bare monoclinic ZrO2(-111), O atom (bonded to C, and to Zr of the surface; O-C 1.27 Å, O-surface Zr 2.20 Å) of intact adsorbed W(CO)6, coverage 0.75 per nm² by r²SCAN on r²SCAN+rVV10 geometries -> Bader charge on O in the ground state -1.23 e, Bader charge on core-ionised O, counting the hole's positive charge -0.74 e, ΔN_Bader of the adsorbate (core-hole state minus ground state, overestimates charge transfer) 0.27